Calculated properties

Task: estimate the r²SCAN result for monoclinic C2GeSiSn4 (Pm).
Answer: formation energy 0.62 eV per atom

Task: estimate the SevenNet-l3i5 (machine-learned potential) result for cubic Au3Se4V (P-43m).
Answer: formation energy -0.28 eV per atom

Q: What does GAM give for orthorhombic As2In4NP (Pmm2)?
A: The formation energy is 0.12 eV per atom.

Task: estimate the OFR2 result for tetragonal AlGeSc (I4/mmm).
Answer: formation energy -0.62 eV per atom

Q: What does r²SCAN give for monoclinic CaCu4MgSe6Si2Te2 (Cm)?
A: The formation energy is -0.63 eV per atom.

Task: estimate the BEEF-vdW result for monoclinic Co4Fe2Ni2Pt (C2/m) (remark: doubtful: it includes the strain energy of another functional's geometry).
Answer: formation energy -0.01 eV per atom

Q: What does LDA give for a two-dimensional (2D) nanosheet of monoclinic Bi2SSb4Te8 (Cm) (1 layer) (remark: doubtful: it includes the strain energy of another functional's geometry)?
A: The formation energy is -0.11 eV per atom.

Task: estimate the rev-vdW-DF2 result for a two-dimensional (2D) nanosheet of monoclinic Hf3Se10Zr2 (C2/m) (1 layer) (remark: doubtful: it includes the strain energy of another functional's geometry).
Answer: formation energy -1.30 eV per atom

Q: What does r²SCAN give for triclinic BrI5In2K2 (P1)?
A: The formation energy is -1.21 eV per atom.

Task: estimate the PET-OMAD-S (machine-learned potential) result for tetragonal As4Ca4CsKRb2 (I4mm).
Answer: formation energy -0.86 eV per atom

Task: estimate the MACE-MPA-0 (machine-learned potential) result for monoclinic Pt3Se7TeTi (Cm) (remark: doubtful: it includes the strain energy of another functional's geometry).
Answer: formation energy -0.49 eV per atom

Q: What does GGA-PBEsol give for hexagonal Al3OsU2 (P63/mmc)?
A: The formation energy is -0.14 eV per atom.

Task: estimate the LDA result for monoclinic Pt2S6Zr (C2/m) (remark: doubtful: it includes the strain energy of another functional's geometry).
Answer: formation energy -0.86 eV per atom

Q: What does r²SCAN give for Co4PtNi2 (R3m)?
A: The formation energy is 0.04 eV per atom.

Task: estimate the GGA-PBEsol result for cubic O2Pt3S2 (P4232).
Answer: formation energy -0.12 eV per atom

Task: estimate the r²SCAN result for rhombohedral Ni2Ru6ScY3 (R3m).
Answer: formation energy -0.38 eV per atom